{"compound": "Sc4RhZn", "space_group": "F-43m, No. 216", "method": "r²SCAN", "density ρ [g/cm^3]": 4.79, "E_compound − E_competing phases [meV/atom]": 13, "cohesion energy [eV/atom]": 4.33, "N(EF) [per eV per atom]": 0.94}
{"compound": "ThSiO4", "space_group": "P21/c, No. 14", "method": "r²SCAN", "density ρ [g/cm^3]": 7.21, "E_compound − E_competing phases [meV/atom]": 13, "cohesion energy [eV/atom]": 7.28, "observed": "density 7.1 g/cm³ (huttonite (monazite type), single crystal, natural mineral, specific gravity)"}
{"compound": "GdMnSi", "space_group": "P4/nmm, No. 129", "method": "r²SCAN", "density ρ [g/cm^3]": 6.74, "E_compound − E_competing phases [meV/atom]": -37, "cohesion energy [eV/atom]": 4.63, "N(EF) [per eV per atom]": 0.37}
{"compound": "LiNbO2", "space_group": "P63/mmc", "method": "r²SCAN+rVV10", "density ρ [g/cm^3]": 5.80, "E_compound − E_competing phases [meV/atom]": -124, "cohesion energy [eV/atom]": 6.16}
{"compound": "Ba2CuGeSi2", "space_group": "Fmmm, No. 69", "method": "r²SCAN", "density ρ [g/cm^3]": 5.02, "E_compound − E_competing phases [meV/atom]": 1, "cohesion energy [eV/atom]": 4.06, "N(EF) [per eV per atom]": 0.16}
{"compound": "Tl2CuBr4", "space_group": "P4/mmm, No. 123", "method": "r²SCAN", "density ρ [g/cm^3]": 5.40, "E_compound − E_competing phases [meV/atom]": 13, "cohesion energy [eV/atom]": 2.65}
{"compound": "Zr4MoC4", "space_group": "I4/m, No. 87", "method": "r²SCAN", "density ρ [g/cm^3]": 6.85, "E_compound − E_competing phases [meV/atom]": 126, "cohesion energy [eV/atom]": 7.30, "N(EF) [per eV per atom]": 0.40}
{"compound": "InSbTe2", "space_group": "R3m, No. 160", "method": "r²SCAN", "density ρ [g/cm^3]": 5.98, "E_compound − E_competing phases [meV/atom]": 146, "cohesion energy [eV/atom]": 2.53}
{"compound": "cubic Laves phase LaAl2", "space_group": "Fd-3m", "method": "r²SCAN", "density ρ [g/cm^3]": 4.76, "E_compound − E_competing phases [meV/atom]": -66, "cohesion energy [eV/atom]": 4.25, "N(EF) [per eV per atom]": 0.62, "observed": "density 4.74 g/cm³ (X-ray density)"}
{"compound": "Ba4UN4", "space_group": "C2, No. 5", "method": "r²SCAN", "density ρ [g/cm^3]": 6.15, "E_compound − E_competing phases [meV/atom]": 93, "cohesion energy [eV/atom]": 4.59}
{"compound": "Ti2CdC", "space_group": "P63/mmc", "method": "r²SCAN", "density ρ [g/cm^3]": 6.13, "E_compound − E_competing phases [meV/atom]": 14, "cohesion energy [eV/atom]": 5.14, "N(EF) [per eV per atom]": 0.46}
{"compound": "NbNi5Cu2", "space_group": "I4/mmm, No. 139", "method": "r²SCAN", "density ρ [g/cm^3]": 9.28, "E_compound − E_competing phases [meV/atom]": 28, "cohesion energy [eV/atom]": 4.80, "N(EF) [per eV per atom]": 0.43}
{"compound": "ZrRh", "space_group": "Cmcm", "method": "r²SCAN", "density ρ [g/cm^3]": 8.92, "E_compound − E_competing phases [meV/atom]": -80, "cohesion energy [eV/atom]": 6.44, "N(EF) [per eV per atom]": 0.39}
{"compound": "Pr3Nb2N6", "space_group": "I4/mmm, No. 139", "method": "r²SCAN", "density ρ [g/cm^3]": 7.00, "N(EF) [per eV per atom]": 0.15}
{"compound": "Na4Cu3FeO8", "space_group": "P2/m, No. 10", "method": "r²SCANh", "density ρ [g/cm^3]": 4.48, "E_compound − E_competing phases [meV/atom]": 25}
{"compound": "YSc4Se6", "space_group": "Cmcm", "method": "r²SCAN", "density ρ [g/cm^3]": 5.08, "E_compound − E_competing phases [meV/atom]": 31, "cohesion energy [eV/atom]": 5.17, "N(EF) [per eV per atom]": 0.38}